Calculations on an O vacancy (charge +2; 2.0 Å into the amorphous Al2O3 from the interface; nearest its centre are O at 1.8 Å, Al at 2.0 Å and Al at 2.0 Å) in a stack of amorphous ZrO2 on amorphous Al2O3 with PBEsol on HSE06 geometries (remark: atoms' shifts narrowly missed their lab check; one small model of the interface; includes a wider rearrangement of the stack) yield a defect-induced initial-state O 1s CLS of a single atom at 1.8 Å from the centre of the defect of 1.09 eV, a defect-induced initial-state Al 2p binding-energy shift averaged over 2 atoms 2.0 Å from the defect center of 0.27 eV, a defect-induced O 1s core-level binding energy shift (initial-state approximation, single atom at 2.0 Å from the defect centre, lower-valued of 2 groups there) of 0.16 eV, a defect-induced O 1s core-level binding energy shift (initial-state approximation, single atom at 2.0 Å from the defect centre, higher-valued of 2 groups there) of 0.42 eV, a defect-induced initial-state Al 2p CLS of a single atom at 2.2 Å from the centre of the defect of 0.18 eV and a defect-induced initial-state O 1s CLS of a single atom at 2.3 Å from the centre of the defect of 0.72 eV.
With PBEsol on HSE06 geometries, we obtain for an O vacancy (charge 0; 0.9 Å into the amorphous HfO2 from the SiO2/HfO2 interface nearest the channel's upper face; nearest its centre are Hf at 1.9 Å, Hf at 2.1 Å and Hf at 2.1 Å) in a stack of HfO2/SiO2 bilayer on (110) silicon (remark: atoms' shifts narrowly missed their lab check; one small model of the interface) a defect-induced initial-state O 1s binding-energy shift averaged over 2 atoms 2.9 Å from the defect center of 0.02 eV, a defect-induced O 1s core-level binding energy shift (initial-state approximation, single atom at 3.0 Å from the defect centre, lower-valued of 2 groups there) of -0.01 eV, a defect-induced O 1s core-level binding energy shift (initial-state approximation, single atom at 3.0 Å from the defect centre, higher-valued of 2 groups there) of 0.08 eV, a defect-induced initial-state Hf 4f CLS of a single atom at 3.1 Å from the centre of the defect of -0.11 eV, a defect-induced initial-state O 1s binding-energy shift averaged over 2 atoms 3.3 Å from the defect center of 0.03 eV and a defect-induced initial-state Si 2p CLS of a single atom at 3.6 Å from the centre of the defect of 0.02 eV.
Calculations on an O vacancy (charge +2; 5.8 Å into the amorphous SiO2 from the interface; nearest its centre are O at 1.8 Å, Si at 1.9 Å and Si at 2.0 Å) in a stack of orthorhombic Hf0.5Zr0.5O2(100) on amorphous SiO2 with PBEsol on HSE06 geometries (remark: atoms' shifts narrowly missed their lab check; one small model of the interface; the alloy is an ordered stand-in) yield an initial-state O 1s core-electron binding energy shift (ΔCEBE) induced by the defect on one atom lying 2.7 Å from its centre, the 2nd of 3 classes at that radius from highest to lowest value of 2.61 eV, a defect-induced initial-state O 1s binding-energy shift for one atom 2.7 Å from the defect center (highest value among 3 site types at that distance) of 2.72 eV, a defect-induced initial-state Si 2p CLS of a single atom at 2.9 Å from the centre of the defect of 1.62 eV, a defect-induced initial-state O 1s CLS of a single atom at 2.9 Å from the centre of the defect of 1.32 eV, a defect-induced initial-state O 1s CLS of a single atom at 3.6 Å from the centre of the defect of 1.08 eV and a defect-induced initial-state Si 2p CLS of a single atom at 3.7 Å from the centre of the defect of 1.62 eV.
Calculations on an O vacancy (charge 0; 0.5 Å into the amorphous In3GaZn2O8 from the interface; nearest its centre are Ga at 1.4 Å, Zn at 1.6 Å and Hf at 2.1 Å) in a stack of amorphous HfO2 on amorphous In3GaZn2O8 with PBEsol on HSE06 geometries (remark: atoms' shifts narrowly missed their lab check; one small model of the interface) yield a defect-induced O 1s core-level binding energy shift (initial-state approximation, single atom at 2.8 Å from the defect centre, higher-valued of 2 groups there) of 0.00 eV, a defect-induced initial-state O 1s CLS of a single atom at 2.9 Å from the centre of the defect of 0.09 eV, a defect-induced initial-state O 1s binding-energy shift for one atom 3.1 Å from the defect center (3rd highest value among 3 site types at that distance) of -0.16 eV, an initial-state O 1s core-electron binding energy shift (ΔCEBE) induced by the defect on one atom lying 3.1 Å from its centre, the 2nd of 3 classes at that radius from highest to lowest value of -0.07 eV, a defect-induced initial-state O 1s binding-energy shift for one atom 3.1 Å from the defect center (highest value among 3 site types at that distance) of 0.01 eV and a defect-induced initial-state O 1s CLS of a single atom at 3.3 Å from the centre of the defect of -0.15 eV.
Calculations on Al on In's site with added H (charge +1; 3.5 Å into the amorphous In2O3 from the interface; nearest its centre are O at 1.5 Å, Al at 1.6 Å and H at 1.6 Å) in a stack of amorphous HfO2 on an amorphous In2O3 substrate with PBEsol on HSE06 geometries (remark: atoms' shifts narrowly missed their lab check; one small model of the interface; includes a wider rearrangement of the stack) yield a defect-induced initial-state O 1s CLS of a single atom at 1.5 Å from the centre of the defect of 1.03 eV, a defect-induced initial-state O 1s CLS of a single atom at 1.8 Å from the centre of the defect of -0.33 eV, a defect-induced initial-state O 1s CLS of a single atom at 2.1 Å from the centre of the defect of 0.15 eV, a defect-induced initial-state O 1s CLS of a single atom at 2.6 Å from the centre of the defect of 0.41 eV, a defect-induced initial-state In 3d CLS of a single atom at 2.9 Å from the centre of the defect of 0.30 eV and a defect-induced initial-state O 1s CLS of a single atom at 2.9 Å from the centre of the defect of 0.16 eV.
Calculations on interstitial O (charge -2; 0.3 Å into the amorphous SiO2 from the interface; nearest its centre are O at 0.0 Å, Si at 1.6 Å and Hf at 2.1 Å) in a stack of amorphous HfO2 on an amorphous SiO2 substrate with PBEsol on HSE06 geometries (remark: atoms' shifts narrowly missed their lab check; one small model of the interface; includes a wider rearrangement of the stack; atoms move off their sites) yield a defect-induced O 1s core-level binding energy shift (initial-state approximation, single atom at 2.7 Å from the defect centre, lower-valued of 2 groups there) of -0.46 eV, a defect-induced O 1s core-level binding energy shift (initial-state approximation, single atom at 2.7 Å from the defect centre, higher-valued of 2 groups there) of -0.08 eV, a defect-induced initial-state O 1s CLS of a single atom at 3.1 Å from the centre of the defect of -0.48 eV, a defect-induced initial-state O 1s CLS of a single atom at 3.2 Å from the centre of the defect of -0.54 eV, a defect-induced initial-state Si 2p CLS of a single atom at 3.3 Å from the centre of the defect of -0.25 eV and a defect-induced initial-state O 1s CLS of a single atom at 3.3 Å from the centre of the defect of -0.35 eV.
With PBEsol on r²SCAN geometries, we obtain for La on Mo's site (0.6 Å outside the electrode's outer plane; nearest its centre are La at 0.0 Å, O at 2.3 Å and O at 2.4 Å) in a stack of metal-insulator-metal stack (amorphous Al2O3, Mo(110) electrodes, O excess of 6.2 atoms/nm²) (remark: atoms' shifts narrowly missed their lab check; one small model of the interface; the stack has a lower, rebuilt form) a defect-induced initial-state O 1s CLS of a single atom at 2.3 Å from the centre of the defect of -0.35 eV, a defect-induced initial-state O 1s CLS of a single atom at 2.4 Å from the centre of the defect of -0.08 eV, a defect-induced initial-state O 1s CLS of a single atom at 2.5 Å from the centre of the defect of -0.13 eV, a defect-induced initial-state Mo 3d CLS of a single atom at 2.8 Å from the centre of the defect of -0.16 eV, a defect-induced Mo 3d core-level binding energy shift (initial-state approximation, single atom at 3.0 Å from the defect centre, lower-valued of 2 groups there) of -0.29 eV and a defect-induced Mo 3d core-level binding energy shift (initial-state approximation, single atom at 3.0 Å from the defect centre, higher-valued of 2 groups there) of -0.13 eV.
Calculations on an O vacancy (charge +2; 6.7 Å into the amorphous Al2O3 from the interface; nearest its centre are Al at 2.2 Å, O at 2.3 Å and O at 2.5 Å) in a stack of Al2O3/Si(001) stack with PBEsol on HSE06 geometries (remark: atoms' shifts narrowly missed their lab check; one small model of the interface; includes a wider rearrangement of the stack; atoms move off their sites) yield a defect-induced O 1s core-level binding energy shift (initial-state approximation, single atom at 2.7 Å from the defect centre, higher-valued of 2 groups there) of 0.87 eV, a defect-induced initial-state O 1s CLS of a single atom at 2.8 Å from the centre of the defect of 0.88 eV, a defect-induced initial-state Al 2p CLS of a single atom at 2.9 Å from the centre of the defect of 0.28 eV, a defect-induced initial-state O 1s CLS of a single atom at 2.9 Å from the centre of the defect of 1.19 eV, a defect-induced initial-state O 1s CLS of a single atom at 3.0 Å from the centre of the defect of 0.36 eV and a defect-induced O 1s core-level binding energy shift (initial-state approximation, single atom at 3.1 Å from the defect centre, lower-valued of 2 groups there) of -0.04 eV.
With PBEsol on HSE06 geometries, we obtain for a C vacancy (charge -2; 1.3 Å into the 4H-SiC from the interface at the Si face (0001) of 4H-SiC; nearest its centre are Si at 1.1 Å, Si at 1.9 Å and Si at 1.9 Å) in a stack of SiO2 on the (0001) and (000-1) surfaces of 4H-SiC (remark: atoms' shifts narrowly missed their lab check; one small model of the interface) a defect-induced initial-state O 1s CLS of a single atom at 3.0 Å from the centre of the defect of -1.14 eV, a defect-induced C 1s core-level binding energy shift (initial-state approximation, single atom at 3.1 Å from the defect centre, lower-valued of 2 groups there) of -1.29 eV, a defect-induced C 1s core-level binding energy shift (initial-state approximation, single atom at 3.1 Å from the defect centre, higher-valued of 2 groups there) of -0.69 eV, an initial-state ΔBE(C 1s) due to the defect (avg. of 2 atoms, lower ΔBE of 2 site types 3.2 Å from defect center) of -1.12 eV, a mean initial-state C 1s core-level shift (CLS) in binding energy due to the defect for 2 atoms at 3.2 Å from its centre (higher in value of 2 inequivalent sets there) of -1.01 eV and a defect-induced initial-state O 1s CLS of a single atom at 3.4 Å from the centre of the defect of -1.20 eV.